Within r²SCAN, rhombohedral Hf₃B₂C₂ in #166 is found to have a phonon-limited resistivity at 300 K along the best direction in r2SCAN of 12.74 μΩ cm, a ratio of the highest to the lowest resistivity by direction in r2SCAN of 1.12, a phonon-limited resistivity at 77 K by Ziman's formula of 1.12 μΩ cm, a rise of the phonon-limited resistivity with temperature at 300 K in r2SCAN of 0.502 % per K, a Drude lifetime of the electrons at 300 K in r2SCAN of 20.0 fs and a plasma energy in r2SCAN of 4.23 eV.
rhombohedral HfTi₃B₄C₂ in #160 was studied in r²SCAN, where its phonon-limited resistivity at 300 K along the best direction in r2SCAN equals 6.65 μΩ cm, its ratio of the highest to the lowest resistivity by direction in r2SCAN equals 1.06, its phonon-limited resistivity at 77 K by Ziman's formula in r2SCAN equals 0.27 μΩ cm, its rise of the phonon-limited resistivity with temperature at 300 K in r2SCAN equals 0.548 % per K, its Drude lifetime of the electrons at 300 K equals 46.3 fs and its plasma energy in r2SCAN equals 3.90 eV.
Within r²SCAN, LiAuSb in F-43m is found to have a phonon-limited resistivity at 300 K along the best direction in r2SCAN of 12.47 μΩ cm, a ratio of the highest to the lowest resistivity by direction in r2SCAN of 1.00, a phonon-limited resistivity at 77 K by Ziman's formula in r2SCAN of 2.35 μΩ cm, a rise of the phonon-limited resistivity with temperature at 300 K in r2SCAN of 0.354 % per K, a Drude lifetime of the electrons at 300 K in r2SCAN of 9.7 fs and a plasma energy in r2SCAN of 6.37 eV.
Within r²SCAN, cubic CoNiBe₂ in #225 is found to have a phonon-limited resistivity at 300 K along the best direction in r2SCAN of 3.37 μΩ cm, a ratio of the highest to the lowest resistivity by direction in r2SCAN of 1.00, a phonon-limited resistivity at 77 K by Ziman's formula in r2SCAN of 0.25 μΩ cm, a rise of the phonon-limited resistivity with temperature at 300 K in r2SCAN of 0.446 % per K, a Drude lifetime of the electrons at 300 K in r2SCAN of 39.5 fs and a plasma energy in r2SCAN of 6.06 eV.